Calculated properties

Calculations on intermetallic SrHf5 (P2/m) with r2SCAN meta-GGA yield a volume of 25.2 Å³/atom.
Calculations on the intermetallic CrCo2(110) surface (I4/mmm) (10.4 Å film) with DFT (PBEsol) (remark: doubtful) yield a work function of 4.90 eV.